## Cu4Hf2Se5S in Pm
r2SCAN results
onset energy of strong light absorption (abs. coeff. 10/μm): 1.909 eV
R at 589 nm: 38.07 %
optical constant n at 589 nm: 3.986
extinction coefficient at 589 nm: 0.940
optical constant n at 193 nm: 2.137
extinction coefficient at 193 nm: 1.663

## TiAgYS4 in #74
HSE06 results
onset energy of strong light absorption (abs. coeff. 10/μm): 2.194 eV
R at 589 nm: 29.55 %
optical constant n at 589 nm: 3.348
extinction coefficient at 589 nm: 0.327
optical constant n at 193 nm: 1.943
extinction coefficient at 193 nm: 1.190